Computed values

| Crystal | Symmetry | Theory | Remark | Total magnetic moment per atom [μ_B/atom] |
|---|---|---|---|---|
| orthorhombic MgYSiH | Pnma, #62 | r²SCAN+rVV10 | - | 0.00 |
| cubic Tc2CrW | Fm-3m, #225 | r²SCAN | - | 0.00 |
| ZnNiGeO4 | P4122 | r²SCAN+U | - | 0.00 |
| rhombohedral B3AsO6 | R3, #146 | r²SCAN | - | 0.00 |
| cubic RhLi2 | Fm-3m, #225 | r²SCAN | - | 0.00 |
| orthorhombic MgBaS2 | Pnma, #62 | r²SCAN+rVV10 | - | 0.00 |
| monoclinic Hg3Tl2Te4 | P21, #4 | r²SCAN+rVV10 | - | 0.00 |
| orthorhombic CuBiSe2 | Pnma, #62 | r²SCAN+rVV10 | - | 0.00 |
| tetragonal Ru4Ac8O19 | P-4, #81 | r²SCAN | - | 0.00 |
| tetragonal Ni2MgH3 | I4/mmm, #139 | r²SCAN | - | 0.00 |
| Ge-III | - | HSEsol | - | 0.00 |
| NaFe4N4 | P1 | r²SCAN | - | 0.00 |
| orthorhombic IrNa2O4 | Pbca, #61 | HSE06 | the magnetic order is undecided | 0.00 |
| CaBi2SiO6 | C2/c | r²SCAN | - | 0.00 |
| trigonal Ga2OC2N4 | P-3c1, #165 | r²SCAN+rVV10 | - | 0.00 |
| Ca5Te4Se | I4/m | SCAN | - | 0.00 |
| orthorhombic Ti3SiO6 | Cmcm, #63 | r²SCAN+U | - | 0.00 |
| tetragonal ordered Mg0.5Cd0.5O | I41/amd, #141 | r²SCAN | - | 0.00 |
| trigonal Zn2Ni2CoP2S2 | P3m1, #156 | r²SCAN+rVV10 | the magnetic order is undecided | 0.00 |
| rhombohedral MoV3O6 | R3, #146 | r²SCAN+U | - | 0.00 |
| monoclinic Ga2Mg2O3 | P21/m, #11 | r²SCAN | - | 0.00 |
| orthorhombic Ta2Cu2Se5 | Cmcm, #63 | r²SCAN+rVV10 | - | 0.00 |
| MoAuAsS | P3m1 | r²SCAN+rVV10 | - | 0.00 |
| orthorhombic Al2IrCa | Cmcm, #63 | r²SCAN | - | 0.00 |